{"formula": "RbFeTiS3", "sg": "Cmcm", "xc": "r²SCAN", "m_e* [m0]": 1.60}
{"formula": "Sr3P2", "sg": "P-3m1", "xc": "r2SCAN+rVV10", "m_e* [m0]": 0.51}
{"formula": "Ra3SrSn2O6", "sg": "P-3m1", "xc": "r²SCAN", "m_e* [m0]": 0.66}
{"formula": "As2OS2", "sg": "P-1", "xc": "r2SCAN+rVV10", "m_e* [m0]": 0.62}
{"formula": "NiGaCr4Se8", "sg": "F-43m", "xc": "r²SCAN", "m_e* [m0]": 0.73}
{"formula": "Na2Cd2IrO6", "sg": "C2/m", "xc": "r²SCAN", "m_e* [m0]": 1.50}
{"formula": "lithium orthoniobate (Li3NbO4)", "sg": "I4/mmm", "xc": "r²SCAN", "m_e* [m0]": 0.54}
{"formula": "RbCd2GaO4", "sg": "I-42m", "xc": "r²SCAN", "m_e* [m0]": 0.22}
{"formula": "EuCO2Cl", "sg": "C2/m", "xc": "r²SCAN", "m_e* [m0]": 9.70}
{"formula": "CsTlPdBr4", "sg": "Pmmm", "xc": "r2SCAN+rVV10", "m_e* [m0]": 0.95}
{"formula": "Rb3DyCl6", "sg": "P21/c", "xc": "r2SCAN+rVV10", "m_e* [m0]": 2.70}
{"formula": "monoclinic indium vanadate", "sg": "C2/m", "xc": "r²SCAN", "m_e* [m0]": 3.50}
{"formula": "Cs3BaNi2F9", "sg": "P-3m1", "xc": "r2SCAN+U", "m_e* [m0]": 16.00}
{"formula": "Sr3ScAs3", "sg": "Pnma", "xc": "r2SCAN+rVV10", "m_e* [m0]": 1.30}
{"formula": "Li2BeCl4", "sg": "I-42m", "xc": "r²SCAN", "m_e* [m0]": 0.51}
{"formula": "TlAgRe2O8", "sg": "C2/m", "xc": "r2SCAN+rVV10", "m_e* [m0]": 3.80}
{"formula": "YAgNiF6", "sg": "P-31c", "xc": "r2SCAN+U", "m_e* [m0]": 0.59}
{"formula": "Rb2KAlP2", "sg": "Ibam", "xc": "r2SCAN+rVV10", "m_e* [m0]": 0.25}
{"formula": "Ba2TeSe5", "sg": "Cm", "xc": "r2SCAN+rVV10", "m_e* [m0]": 0.29}
{"formula": "orthorhombic-I zirconium dioxide", "xc": "r²SCAN", "m_e* [m0]": 2.00}
{"formula": "Cs2CrBr2Cl2", "sg": "Cmce", "xc": "r2SCAN+U+rVV10", "m_e* [m0]": 3.10}
{"formula": "weberite manganese pyroantimonate", "xc": "r2SCAN+U", "m_e* [m0]": 0.31}
{"formula": "Sr3Sn2", "sg": "P43212", "xc": "r²SCAN", "m_e* [m0]": 0.53}
{"formula": "h-tungsten(VI) oxide", "sg": "P63/mcm", "xc": "r²SCAN", "m_e* [m0]": 0.40, "lab value": "WO3 (P21/c): electron mass = 0.9 m_e (298 K, approximate value)"}